First-principles data

[transition-state theory on rev-vdW-DF2//r2SCAN+rVV10] bare ruthenium(0001), reaction HfCp2Me2 → C12H15Hf* + H* (by C-H scission; HfCp2Me2 = bis(cyclopentadienyl)dimethylhafnium) at a full inhibitor layer of aniline (bound by aniline → C6H6N* + ½ H2; 1.9 per nm²), 1.57 nm² slab cell, gas phase at 10 Pa (remark: not checked against measurements; with estimated vibrations): Arrhenius activation energy of the reaction from the adsorbed state (250 °C) = 0.18 eV, log10 of the rate constant of the reaction from the adsorbed state in s⁻¹ (250 °C) = 8.8, log10 of the reverse rate constant in s⁻¹ (250 °C) = 5.3, log10 of the reaction probability per collision (250 °C) = -3.1
[transition-state theory on rev-vdW-DF2//r2SCAN+rVV10] a-HfO2 (6.7 OH/nm²), reaction [C4H9S]* + HfCp(OMe)3 → OMe* + [C4H9S]Hf(C5H5)(OMe)2 (HfCp(OMe)3 = (cyclopentadienyl)trimethoxohafnium) at a full inhibitor layer of butanethiol (bound by BuSH + OH* → C4H9S* + H2O; 3.3 per nm²), 1.19 nm² slab cell, gas phase at 10 Pa (remark: not checked against measurements; from a constrained structure, not a true saddle; one patch of a glass that a learned potential made; with estimated vibrations): Arrhenius activation energy of the reaction from the adsorbed state (250 °C) = 0.47 eV, log10 of the rate constant of the reaction from the adsorbed state in s⁻¹ (250 °C) = 2.8, log10 of the reaction probability per collision (250 °C) = -10.4
[transition-state theory on r2SCAN+rVV10] bare Cu(111), reaction TiI4 → TiI3* + I* at a full inhibitor layer of aniline (bound by aniline → C6H6N* + ½ H2; 5.4 per nm²), 1.48 nm² cell, gas at 10 Pa (remark: not checked against measurements; from a constrained structure, not a true saddle; its electronic state is in doubt; with estimated vibrations): Arrhenius activation energy of the reaction from the adsorbed state (400 °C) = 4.09 eV, log10 of the prefactor of the reaction from the adsorbed state in s⁻¹ (400 °C) = 13.1, log10 of the rate constant of the reaction from the adsorbed state in s⁻¹ (400 °C) = -17.5, log10 of the reaction probability per collision (400 °C) = -32.4
[transition-state theory on r2SCAN+rVV10] pristine TiN(100), reaction ZrCp(NMe2)3 → Zr(C5H5)(NMe2)2* + NMe2* (ZrCp(NMe2)3 = (cyclopentadienyl)tris(dimethylamido)zirconium) at a full inhibitor layer of aniline (bound by aniline → C6H6N* + ½ H2; 4.5 per nm²), 1.78 nm² slab cell, gas phase at 10 Pa (remark: not checked against measurements; from a constrained structure, not a true saddle; its electronic state is in doubt; the inhibitors move aside, over an unknown barrier; with estimated vibrations): Arrhenius activation energy of the reaction from the adsorbed state (250 °C) = 4.77 eV, log10 of the prefactor of the reaction from the adsorbed state in s⁻¹ (250 °C) = 8.1, log10 of the rate constant of the reaction from the adsorbed state in s⁻¹ (250 °C) = -37.9
[transition-state theory on optB88-vdW//r2SCAN+rVV10] bare tungsten(110), reaction C6H9* + H2 → BuCCH + H* at a full inhibitor layer of 1-hexyne (bound by BuCCH → C6H9* + ½ H2; 5.4 per nm²), 1.48 nm² slab cell, gas phase at 10 Pa (remark: r2SCAN+rVV10 missed its lab check on layers' densities and losses; a barrierless path may exist; a higher saddle may lie on the way; a lower path may exist; the saddle may be that of another motion): Arrhenius activation energy of the reaction from the adsorbed state (250 °C) = 0.46 eV, log10 of the rate constant of the reaction from the adsorbed state in s⁻¹ (250 °C) = 7.3, log10 of the reverse rate constant in s⁻¹ (250 °C) = -1.7, log10 of the reaction probability per collision (250 °C) = -21.7
[transition-state theory on HSE06-D3(BJ)//r2SCAN+rVV10] amorphous SiO2 with 4.1 OH per nm², reaction O-H* + HfCl4 → O-HfCl3* + HCl at a full inhibitor layer of (tert-butyl)(dimethylamino)dimethylsilane (bound by SiMe2(tBu)(NMe2) + H* → SiC6H15* + C2H7N; 2.1 per nm²), less one molecule per cell,, 1.45 nm² cell, gas at 10 Pa (remark: not checked against measurements; one patch of a glass that a learned potential made; the slab has a lower form; with estimated vibrations): Arrhenius activation energy of the reaction from the adsorbed state (250 °C) = 0.58 eV, log10 of the rate constant of the reaction from the adsorbed state in s⁻¹ (250 °C) = 7.5, log10 of the reverse rate constant in s⁻¹ (250 °C) = 11.4, log10 of the reaction probability per collision (250 °C) = 0.0